Calculated properties

Crystal & Space group & Case & lab value & Functional & Remark & Result \\
\hline
MgNi$_3$B & Pm$\bar{3}$m, no. 221 & - & - & GGA-PBEsol & doubtful: the average over energy may be far from the value at the Fermi level itself, and can even change the other way & near-Fermi-level density of states (DOS, window half-width ≈ 0.4 eV) 0.549 states/eV per atom \\
FePt2Zn & P4/mmm & - & - & r²SCAN & - & near-Fermi-level density of states (DOS, window half-width ≈ 0.2 eV) 0.396 states/eV per atom; average Fermi velocity 6.328 10⁵ m/s; spin polarisation of the electronic states near the Fermi level -42.43 %; Voigt–Reuss–Hill shear modulus 81.14 GPa; E$_{Hill}$ 215.0 GPa; elastic stiffness constant C$_{11}$ 344.8 GPa \\
Hf$_4$SiN$_2$ & Cmcm, no. 63 & Ge$_{Si}$, 1 in 4 & - & HSE & - & near-Fermi-level density of states (DOS, window half-width ≈ 0.4 eV) 0.292 states/eV per atom \\
spinel magnesium indium selenide & - & V$_{Se}^{×}$, 28-atom cell & - & evGW@r²SCAN & - & theoretical width of the largest electronic gap close to E$_F$ 1.489 eV; theoretical energy of the lowest unoccupied state relative to the highest occupied state 1.489 eV \\
CoCu$_2$Al$_8$ & C2/m, no. 12 & (001) facet, 14.9 Å film & - & vdW-DF-C09 & - & workfunction 4.08 eV \\
AgMnSe$_2$ & P$\bar{3}$m1, no. 164 & - & - & SevenNet-0 (machine-learned potential) & without LO-TO splitting & highest Γ-point phonon frequency 166 cm⁻¹ \\
HfZr$_2$Zn$_3$ & P4/mmm, no. 123 & (110) facet, 4.6 Å film & - & AM05 & doubtful: it includes the strain energy of another functional's geometry & γ$_{surf}$ 2.13 J m-2 \\
SnSi7C2 & Cm & neutral C vacancy (next to 2 Si), 30-atom cell, from the pure elements & - & rMS-RPBEl & doubtful: it includes the strain energy of another functional's geometry & energy of formation 1.29 eV \\
layered antiperovskite Na$_4$OI$_2$ & - & - & a = 4.655, c = 15.94 Å (anti-K2NiF4 type) & r²SCAN & - & unit-cell parameter a 4.642 angstrom; lattice parameter c 15.94 angstrom \\
BaHfP2O8 & C2/m & Ge substituting for P, 1 in 6 & - & HISS & - & theoretical width of the largest electronic gap close to E$_F$ 4.074 eV; theoretical energy of the lowest unoccupied state relative to the highest occupied state 3.638 eV; total spin moment per cell 1 Bohr magnetons; highest spin moment of any atom 0.809 Bohr magnetons \\
Sb2Se3 & P21/m & (010) surface, 4.0 Å film & - & SOGGA & doubtful: it includes the strain energy of another functional's geometry & γ$_{surf}$ 0.22 J m-2 \\
In$_3$GaAsSb$_3$ & R3m, no. 160 & (11$\bar{2}$0) facet, 4.5 Å film & - & r²SCAN+D3(BJ) & - & electron affinity 3.69 eV \\